Simulation summary

[r2SCAN+SOC] spinel CdIn2S4, conduction electrons: thermopower at 900 K for a doping level of 1e+18 cm⁻³ = -395 μV K⁻¹, thermopower at 900 K for a doping level of 1e+19 cm⁻³ = -208 μV K⁻¹, thermopower at 900 K for a doping level of 1e+20 cm⁻³ = -91 μV K⁻¹
[r2SCAN] IrP2 (space group P21/c, #14): highest polar longitudinal optical phonon frequency = 484 1/cm
[r2SCAN+SOC] NaBaP (space group P-62m, #189), hole-type charge carriers: largest ratio of power factor to scattering time at 300 K = 4.1 ×10¹⁰ W/(m K² s), largest ratio of power factor to scattering time at 600 K = 17 ×10¹⁰ W/(m K² s), largest ratio of power factor to scattering time at 900 K = 32 ×10¹⁰ W/(m K² s)
[r2SCAN] InS (space group R3m, #160): highest polar longitudinal optical phonon frequency = 283 1/cm
[r2SCAN] BaGa2GeO6 (space group C2/c, #15) (remark: has imaginary modes; without LO-TO splitting): top zone-centre optical mode = 896 1/cm
[r2SCAN+SOC] PrPdP (space group P63/mmc, #194) (remark: The undoped crystal's own electrons and holes change the coefficient by 10 μV/K or more up to 10²¹ per cm³ at 300 K, up to 10²¹ at 600 K and up to 10²¹ at 900 K, and the second set's often at heavier doping and lower temperature too. Those values, of which some even have their sign reversed, hang on the overlap, and on giving electrons and holes the same relaxation time. r2SCAN can close a real gap. In the DFT code and without spin-orbit coupling, HSE06 gives these bands no gap): intrinsic carrier concentration at 300 K = 1.4e+21 cm^-3, intrinsic carrier concentration at 600 K = 1.4e+21 cm^-3, intrinsic carrier concentration at 900 K = 1.6e+21 cm^-3
[r2SCAN] FeSi4P4 (space group P1, #1): vibrational free energy at 50 K = 62 meV/atom, vibrational free energy at 100 K = 61 meV/atom, vibrational free energy at 200 K = 54 meV/atom, vibrational free energy at 298 K = 40 meV/atom, vibrational free energy at 600 K = -42 meV/atom, vibrational free energy at 1000 K = -208 meV/atom
[r2SCAN] PrPS (space group Pnma, #62), at 600 K: median v_g (heat carriers, highest-κ direction) = 2.0 km/s, median heat-carrier lifetime in the most thermally conductive direction = 5.7 ps
[r2SCAN] Na2CrO4 (space group Cmcm, #63): shortest Cr–O bond length = 1.63 Å, shortest Na–O bond length = 2.29 Å
[r2SCAN+U and HSE06] Mg2Cr2O7 (space group P-1, #2): frequency of the strongest IR mode = 813 1/cm, integrated IR intensity (strongest peak) = 1038 km/mol, infrared intensity sum = 7781 km/mol, highest polar longitudinal optical phonon frequency = 1065 1/cm
[r2SCAN] HfTa(PO4)3 (space group R3c): ε_∞ = 2.93, ε_ion = 6.16, index of refraction = 1.71, n_max − n_min = 0.028, sub-gap reflectivity R = 0.069, high-frequency polarizability α_∞ = 23.4 Å³ per formula unit
[r2SCAN+SOC] BaCa2Te3 (space group P-3m1, #164), conduction electrons: largest ratio of power factor to scattering time at 300 K = 10 ×10¹⁰ W/(m K² s), largest ratio of power factor to scattering time at 600 K = 28 ×10¹⁰ W/(m K² s), largest ratio of power factor to scattering time at 900 K = 48 ×10¹⁰ W/(m K² s)
[PBEsol+SOC] Ir2ZnB2 (space group I4/mmm): critical temperature for superconductivity with Coulomb parameter μ* = 0.10 = 0.00 K, critical temperature for superconductivity with Coulomb parameter μ* = 0.16 = 0.00 K
[r2SCAN] BaLa2TiN4 (space group Cmcm) (remark: has imaginary modes): ε_∞ = 7.25, index of refraction = 2.69, n_max − n_min = 0.096, sub-gap reflectivity R = 0.210, high-frequency polarizability α_∞ = 23.6 Å³ per formula unit, highest polar longitudinal optical phonon frequency = 789 1/cm
[r2SCAN] BaSr2MoN4 (space group Pmn21, #31) (remark: signs depend on the cell's orientation): frequency-doubling coefficient d33 = -14.0 pm/V, frequency-doubling coefficient d32 = 9.06 pm/V, frequency-doubling coefficient d31 = 8.48 pm/V
[r2SCAN] Ta3AsP6O24 (space group R3, #146): highest polar longitudinal optical phonon frequency = 1259 1/cm